Calculated properties

rev-vdW-DF2 gives the reaction HI* → H* + I* on Al-terminated θ-CuAl2(001) precovered with 6.8 I per nm² (supercell area of 1.46 nm²) (remark: the surface itself rearranges; the barrier may be too low, as DFT didn't follow the whole path) a length of the breaking I-H bond in the transition state of 2.10 Å, an abs(ν_imag) at the TS, rigid slab of 571 cm⁻¹, a Bader charge on the adsorbate in the transition state (net) of -0.64 e and a ΔZPE‡ (forward) of -0.07 eV.